When dizirconium silicide (Zr2Si) (space group I4/mcm) (stoichiometric composition) is calculated with r²SCAN + transition-state theory with r²SCAN vibrations (remark: this method missed its lab check on diffusion in compounds; a lower path may exist), the activation energy for net-transport (non-tracer) diffusion of Zr along the c axis at 300 °C is 5.58 eV, the log₁₀(D_c / cm² s⁻¹) for net Zr transport at 100 °C (non-tracer) is -75.6, the log₁₀(D_c / cm² s⁻¹) for net Zr transport at 300 °C (non-tracer) is -49.3, the log₁₀(D_c / cm² s⁻¹) for net Zr transport at 400 °C (non-tracer) is -42.0, the Arrhenius pre-exponential term for net Zr transport diffusivity along [001], not tracer diffusivity is 0.6 cm²/s and the activation volume for net-transport (non-tracer) diffusion of Zr along the c axis is 1.17 atomic volumes.

We ran RPBE + transition-state theory with r²SCAN vibrations on ZrAl (space group Cmcm) (0.2 at.% excess Zr) (remark: the same calculation in r2SCAN missed its lab check on diffusion in compounds; a lower path may exist) and found that its E_a of the net-transport (non-tracer) diffusivity of Zr along a at 300 °C is 2.67 eV, its log₁₀(D_a / cm² s⁻¹) for net Zr transport at 100 °C (non-tracer) is -40.1, its log₁₀(D_a / cm² s⁻¹) for net Zr transport at 300 °C (non-tracer) is -27.6 and its log₁₀(D_a / cm² s⁻¹) for net Zr transport at 400 °C (non-tracer) is -24.1.

We ran PBEsol + transition-state theory with r²SCAN vibrations on ZrSi2 (space group Cmcm) (stoichiometric crystal) (remark: the same calculation in r2SCAN missed its lab check on diffusion in compounds; a lower path may exist) and found that its Arrhenius activation energy of the b-axis net-transport diffusion coefficient (not the tracer one) of Zr at 300 °C is 6.71 eV, its base-10 logarithm of the net-transport diffusion coefficient of zirconium along [010], as distinct from its tracer value, in cm²/s at 100 °C is -89.1, its base-10 logarithm of the net-transport diffusion coefficient of zirconium along [010], as distinct from its tracer value, in cm²/s at 300 °C is -57.5 and its base-10 logarithm of the net-transport diffusion coefficient of zirconium along [010], as distinct from its tracer value, in cm²/s at 400 °C is -48.7.

When Al3Zr (space group I4/mmm) (0.2 at.% excess Zr, D023 structure) is calculated with RPBE + transition-state theory with r²SCAN vibrations (remark: the same calculation in r2SCAN missed its lab check on diffusion in compounds; a lower path may exist), the E_a(Zr, ⊥ c, 300 °C) for net transport, non-tracer is 2.10 eV, the log10 of the mass-transport (not tracer) diffusion coefficient of Zr in cm²/s at 100 °C in the basal plane is -33.0, the log10 of the mass-transport (not tracer) diffusion coefficient of Zr in cm²/s at 300 °C in the basal plane is -23.1 and the log10 of the mass-transport (not tracer) diffusion coefficient of Zr in cm²/s at 400 °C in the basal plane is -20.4.